Computed values

1. AlAu$_{2}$BaGe (F222): HSE12s computed electronic band gap 0.0 eV
2. Hg$_{2}$Cd$_{2}$SSe$_{3}$ (P3m1): LDA+SOC lowest optical phonon frequency at Γ (imaginary shown as negative) 21.65 1/cm
3. Ga$_{3}$Al$_{2}$P$_{4}$Bi (R3m): GGA-PBEsol lowest optical phonon frequency at Γ (imaginary shown as negative) 26.24 1/cm
4. PbCdGeO$_{4}$ (Pmc2$_{1}$), +0.8% isotropic strain within the (100) plane: r²SCAN lattice constant a 3.278 Å, lattice parameter b 10.01 Å, cell parameter along the c axis 6.026 Å, density ρ 7.664 g/cm³, avg. NN distance r$_{NN}$ 2.095 Å, shortest bond length from Ge to its first coordination sphere 1.898 Å
5. RbCdCl3 (P63/mmc): ωB97X computed electronic band gap 9.7 eV
6. PbMn$_{3}$ (P6$_{3}$/mmc): r2SCAN+rVV10 magnetic moment per atom 3.0 Bohr magnetons per atom
7. MgN$_{6}$ (Fddd): GGA-PBEsol Voigt–Reuss–Hill shear modulus 5.34 GPa, Young's modulus (Voigt–Reuss–Hill average) 13.30 GPa, VRH Poisson's ratio 0.246, longitudinal wave speed c$_{L}$ in a polycrystal 3.359 km s⁻¹, v$_{t}$ (polycrystal) 1.950 km s⁻¹
8. AlKS$_{2}$ (R$\bar{3}$m): DFT-LDA elastic Debye temperature θ$_{D}$ 459.1 K
9. SnSrSe$_{2}$ (Cm): PET-OMAD-S (machine-learned potential) formation energy per atom -1.3 eV atom⁻¹
10. V$_{3}$TiC$_{4}$ (Pmm2): HSE formation energy per atom -0.1 eV atom⁻¹
11. BaMg2As2 (I4/mmm): GGA-PBEsol lowest optical phonon frequency at Γ (imaginary shown as negative) 57.24 1/cm, direction-averaged lattice contribution to the thermal conductivity at room temperature 3.016 W m-1 K-1, lattice thermal conductivity κ$_{⊥}$ (normal to c) at room temperature 3.682 W m-1 K-1, c-axis lattice thermal conductivity at room temperature 1.686 W m-1 K-1, isotropic average of the lattice thermal conductivity tensor at room temperature in the absence of isotopic disorder 3.171 W m-1 K-1
12. CH$_{4}$ (C2/c), pressurized to 8 GPa: HSE06+BSE binding energy E$_{b}$ of the lowest-energy direct exciton 1.023 eV, optical gap (lowest bright exciton) 8.963 eV, refractive index at λ = 589 nm from the Bethe–Salpeter equation 1.683
13. HfY$_{2}$As$_{3}$ (P$\bar{3}$m1), fixed Y$_{2}$HfP$_{3}$ cell: r²SCAN c-axis resistivity–mean free path product 38.97 10⁻¹⁶ Ω m²
14. La$_{2}$OTeS (Ima2): GGA-PBEsol bulk modulus B$_{0}$ 71 GPa
15. In$_{4}$As$_{3}$Sb (R3m), -1.5% isotropic strain within the (0001) plane: r2SCAN+SOC computed electronic band gap 0.0 eV
16. La$_{2}$Y$_{2}$PSbBi$_{2}$ (P2/m), +2.4% isotropic strain within the (100) plane: HSE computed electronic band gap 0.0 eV
17. CdAg$_{2}$SiS$_{2}$Se$_{2}$ (Fmm2): PBEsol+D3(BJ) directional harmonic mean hole mass ⟨1/m$_{h}$*⟩⁻¹ 0.672 m₀
18. GaHg$_{2}$AgS$_{4}$ (I$\bar{4}$2m), +2% (001) biaxial strain, out-of-plane dimension fixed: GGA-PBEsol strain energy E$_{s}$ 7.681 meV/atom, mean in-plane stress σ$_{∥}$ (positive = tensile) 2.542 GPa
19. PtPdZn (I4mm): PET-OMat-S (machine-learned potential) (remark: without LO-TO splitting) highest phonon wavenumber at q = 0 (without LO–TO splitting) 212 1/cm
20. HfS (I41md), -3% biaxial strain in the (001) plane: BEEF-vdW lowest optical phonon frequency at Γ (imaginary shown as negative) 125.3 1/cm
21. alpha-Ti, uniaxially strained by +0.5% along [11$\bar{2}$0]: MACE-MPA-0 (machine-learned potential) strain energy E$_{s}$ 0.096 meV/atom, uniaxial stress σ (positive in tension) 0.342 GPa
22. Al$_{3}$InAsSb$_{3}$ (Cm), +2% isotropic strain within the (001) plane: M06 computed electronic band gap 1.3 eV
23. SnCs$_{2}$Br$_{2}$Cl$_{2}$I$_{2}$ (Fmmm): r²SCAN computed electronic band gap 1.3 eV
24. ZrPS (P4/nmm): DFT-LDA D(E) averaged from about 0.2 eV below to about 0.2 eV above E$_{F}$ 0.325 states/eV per atom
25. In$_{3}$BN$_{2}$P$_{2}$ (P$\bar{4}$m2), +0.75% isotropic strain within the (001) plane: HSE computed electronic band gap 0.0 eV
26. TaWRu3 (Cmcm): PET-MAD-S 1.6 (machine-learned potential) lowest optical phonon frequency at Γ (imaginary shown as negative) 53.61 1/cm
27. Cd$_{8}$S$_{6}$SeTe (R3m), uniaxially strained by +2% along [0001]: r²SCAN lattice constant a 4.210 Å, cell parameter along the c axis 84.81 Å, density ρ 4.968 g/cm³, avg. NN distance r$_{NN}$ 2.585 Å, shortest bond length from Se to its first coordination sphere 2.636 Å, longest Se bond length in the first coordination shell 2.646 Å
28. LiNbO3-type TaLiO$_{3}$, -1.6% isotropic strain within the (10$\bar{1}$0) plane: HSE computed electronic band gap 5.5 eV; vs observed: unstrained TaLiO3 (R3c): band gap 4.7 eV
29. Zn$_{2}$Ti$_{3}$Hf (P$\bar{3}$m1): GGA-PBEsol lowest optical phonon frequency at Γ (imaginary shown as negative) 83.86 1/cm
30. NiCuAl (Amm2): GGA-PBEsol atomic volume 14 Å³ per atom
31. CdZn$_{3}$Be$_{2}$Se$_{2}$S$_{2}$Te$_{2}$ (P1): r²SCAN atomic volume 22 Å³ per atom
32. monoclinic BiBa$_{2}$SbO$_{6}$, uniaxially strained by +1% along [100]: r²SCAN lowest optical phonon frequency at Γ (imaginary shown as negative) 13.65 1/cm, orientationally averaged electronic relative permittivity ε$_{r}$,∞ 4.908, long-wavelength refractive index n$_{∞}$ averaged over polarisation directions 2.215